DFT results

gaseous Ni(tmeda)ClI, tmeda: tetramethylethylenediamine by ωB97X-D3(BJ) → μ_tot 8.64 D